First-principles data

When trigonal LiGaGe2Si5As2 (P3m1, No. 156) is calculated with Boltzmann equation in r²SCAN+rVV10 (remark: without scattering by electrons), the lattice thermal conductivity anisotropy κ_max/κ_min at room temperature (dispersion-corrected r2SCAN) is 9.6, the κ_lat along the lowest-conductivity axis (T = 300 K, r2SCAN+rVV10) is 2.18 W/mK and the directionally averaged lattice thermal conductivity κ_L at room temperature from the r2SCAN phonon BTE is 14.60 W/mK.